O adatom on Ag(111) by r2SCAN+rVV10 => d_min(adatom–Ag) at the lowest-energy adsorption site 2.12 Å, height above the topmost atom of the clean surface at the most stable adsorption site 1.21 Å, net atomic charge from Bader analysis at the most stable site -0.94 e, absolute Hirshfeld spin moment of the adatom at its most stable site 0.00 Bohr magnetons, relative energy of the hcp site with respect to the fcc site 0.125 eV